First-principles data

compound, symmetry, method, ω_max(Γ) of the simulation cell [1/cm], ΔH_mix relative to RbMgBi (P4/nmm) and KMgBi (P4/nmm) [meV/atom]
KRb3Mg4Bi4, "I4mm, no. 107", DFT (r2SCAN), 248.4, 1.438